Calculated properties

Compound; Case; Theory; Remark; Result
amorphous In-Zn mixed oxide with a molar In-to-Zn ratio of 1:2; "O atom (bonded to 2 In and 2 Zn; 3.84 Å from the defect) at interstitial H (charge +1; as a hydroxyl; nearest metals In at 2.5 Å, In at 2.5 Å, In at 2.6 Å, In at 2.7 Å and In at 3.5 Å)"; r2SCAN meta-GGA; "such values missed their lab check; a learned potential made the glass; includes a lasting rearrangement of the glass"; "¹⁷O quadrupole coupling constant (C_Q) 2.15 MHz; EFG asymmetry parameter η 0.49"
a-In–Ga–Zn–O with cation ratio In:Ga:Zn = 1:3:6; "O atom (bonded to 1 Ga and 2 Zn; to 1 In, 1 Ga and 2 Zn without the defect; 3.44 Å from the defect) at an O vacancy (charge +2; the missing O was bonded to 1 In, 1 Ga and 2 Zn; nearest metals Ga at 2.2 Å, Zn at 2.2 Å, Zn at 2.3 Å, In at 2.5 Å and Zn at 2.9 Å)"; r2SCAN meta-GGA; "such values missed their lab check; a learned potential made the glass"; "¹⁷O quadrupole coupling constant (C_Q) 5.07 MHz; EFG asymmetry parameter η 0.33"
amorphous In-Ga mixed oxide with a molar In-to-Ga ratio of 1:2; "O atom (bonded to 2 In and 1 Ga; 3.83 Å from the defect) at an O vacancy (charge +2; the missing O was bonded to 1 In and 2 Ga; nearest metals Ga at 2.0 Å, Ga at 2.3 Å, In at 2.5 Å, Ga at 2.9 Å and Ga at 3.1 Å)"; LAK on r²SCAN geometries; "such values missed their lab check; a learned potential made the glass"; ¹⁷O quadrupole coupling constant (C_Q) 4.21 MHz
a-In–Ga–Zn–O with cation ratio In:Ga:Zn = 1:4:1; O atom (bonded to 3 Ga at 1.83 to 1.95 Å), non-defective cell, melt-quench realization 4; HSE06 on r²SCAN geometries; "such values missed their lab check; a learned potential made the glass"; ¹⁷O quadrupole coupling constant (C_Q) 5.04 MHz
a-In–Ga–Zn–O with cation ratio In:Ga:Zn = 1:1:4; "O atom (bonded to 1 In, 1 Ga and 2 Zn; 3.95 Å from the defect) at interstitial H (charge -1; as a hydroxyl; nearest metals Zn at 2.3 Å, Zn at 2.5 Å, Zn at 2.5 Å, Zn at 2.6 Å and Zn at 2.9 Å)"; r2SCAN meta-GGA; "such values missed their lab check; a learned potential made the glass; metals trap two of the electrons, and in HSE06 such forms are almost never as stable as charge +1; includes a lasting rearrangement of the glass"; "¹⁷O quadrupole coupling constant (C_Q) 2.00 MHz; EFG asymmetry parameter η 0.81"
amorphous Ga-Zn mixed oxide with a molar Ga-to-Zn ratio of 1:1; "O atom (bonded to 2 Ga and 2 Zn; 3.91 Å from the defect) at interstitial H (charge -1; as a hydroxyl; nearest metals Zn at 2.3 Å, Zn at 2.5 Å, Zn at 2.6 Å, Zn at 2.6 Å and Ga at 2.8 Å)"; HSE06 on r²SCAN geometries; "such values missed their lab check; a learned potential made the glass; metals trap two of the electrons"; ¹⁷O quadrupole coupling constant (C_Q) 3.80 MHz
amorphous In-Zn oxide (In:Zn = 5:1); O atom (bonded to 4 In at 2.09 to 2.24 Å), defect-free, quenched sample 7; HSE06 on r²SCAN geometries; "such values missed their lab check; a learned potential made the glass"; ¹⁷O quadrupole coupling constant (C_Q) 3.43 MHz
amorphous In-Ga oxide (In:Ga = 1:5); "O atom (bonded to 2 In and 1 Ga; 3.69 Å from the defect) at interstitial H (charge -1; as a hydroxyl; nearest metals In at 2.5 Å, Ga at 2.6 Å, Ga at 2.6 Å, In at 3.0 Å and Ga at 3.2 Å)"; LAK on r²SCAN geometries; "such values missed their lab check; a learned potential made the glass; metals trap two of the electrons, and in HSE06 such forms are almost never as stable as charge +1"; ¹⁷O quadrupole coupling constant (C_Q) 4.20 MHz
amorphous In-Ga-Zn oxide (In:Ga:Zn = 2:3:1); "O atom (bonded to 1 In, 1 Ga and 1 Zn; 3.14 Å from the defect) at an O vacancy (charge +2; the missing O was bonded to 1 In and 2 Ga; nearest metals In at 1.9 Å, Ga at 2.5 Å, Ga at 2.6 Å, Ga at 3.0 Å and Ga at 3.3 Å)"; r2SCAN meta-GGA; "such values missed their lab check; a learned potential made the glass"; "¹⁷O quadrupole coupling constant (C_Q) -2.18 MHz; EFG asymmetry parameter η 0.65"
amorphous In-Ga oxide (In:Ga = 2:1); "O atom (bonded to 1 In and 2 Ga; 3.02 Å from the defect) at an O vacancy holding one H (charge +1; as H on metal; the missing O was bonded to 2 In and 2 Ga; nearest metals Ga at 2.0 Å, In at 2.0 Å, In at 2.2 Å, Ga at 2.5 Å and Ga at 3.7 Å)"; r2SCAN meta-GGA; "such values missed their lab check; a learned potential made the glass"; "¹⁷O quadrupole coupling constant (C_Q) 3.69 MHz; EFG asymmetry parameter η 0.55"
amorphous In-Zn mixed oxide with a molar In-to-Zn ratio of 2:1; "O atom (bonded to 4 In; 2.88 Å from the defect) at interstitial H (charge -1; as H on metal; nearest metals Zn at 1.9 Å, In at 2.0 Å, Zn at 2.1 Å, Zn at 2.8 Å and In at 3.3 Å)"; LAK on r²SCAN geometries; "such values missed their lab check; a learned potential made the glass; usually not the lowest form at this charge"; ¹⁷O quadrupole coupling constant (C_Q) 2.35 MHz
amorphous In-Ga-Zn oxide (In:Ga:Zn = 2:1:3); "O atom (bonded to 2 In and 1 Zn; 3.16 Å from the defect) at interstitial H (charge -1; as H on metal; nearest metals Ga at 1.6 Å, Zn at 1.9 Å, Zn at 3.1 Å, In at 3.2 Å and In at 3.3 Å)"; LAK on r²SCAN geometries; "such values missed their lab check; a learned potential made the glass; usually not the lowest form at this charge; includes a lasting rearrangement of the glass"; ¹⁷O quadrupole coupling constant (C_Q) 4.74 MHz
In2O3 with an amorphous structure; "O atom (bonded to 3 In; 3.44 Å from the defect) at an O vacancy (charge +2; the missing O was bonded to 3 In; nearest metals In at 2.2 Å, In at 2.4 Å, In at 2.6 Å, In at 3.0 Å and In at 3.4 Å)"; HSE06 on r²SCAN geometries; "such values missed their lab check; a learned potential made the glass"; ¹⁷O quadrupole coupling constant (C_Q) 4.28 MHz
a-In–Ga–Zn–O with cation ratio In:Ga:Zn = 1:1:2; "O atom (bonded to 2 Ga and 1 Zn; 3.12 Å from the defect) at interstitial H (charge -1; as H on metal; nearest metals Zn at 1.7 Å, Ga at 1.7 Å, Zn at 2.6 Å, Ga at 3.2 Å and In at 3.3 Å)"; HSE06 on r²SCAN geometries; "such values missed their lab check; a learned potential made the glass; usually not the lowest form at this charge; includes a lasting rearrangement of the glass; the sign means little, as η is near 1"; ¹⁷O quadrupole coupling constant (C_Q) 3.14 MHz
a-In–Ga–Zn–O with cation ratio In:Ga:Zn = 1:3:2; "O atom (bonded to 2 Ga and 1 Zn; 3.85 Å from the defect) at an O vacancy holding one H (charge +1; as H on metal; the missing O was bonded to 3 Ga; nearest metals Ga at 1.8 Å, Ga at 1.8 Å, Ga at 3.3 Å, Ga at 3.4 Å and Ga at 3.4 Å)"; r2SCAN meta-GGA; "such values missed their lab check; a learned potential made the glass"; "¹⁷O quadrupole coupling constant (C_Q) 5.46 MHz; EFG asymmetry parameter η 0.50"
amorphous In-Ga mixed oxide with a molar In-to-Ga ratio of 1:1; O atom (bonded to 1 In and 2 Ga at 1.83 to 2.13 Å), non-defective cell, melt-quench realization 6; r2SCAN meta-GGA; "such values missed their lab check; a learned potential made the glass"; "¹⁷O quadrupole coupling constant (C_Q) 4.11 MHz; EFG asymmetry parameter η 0.33"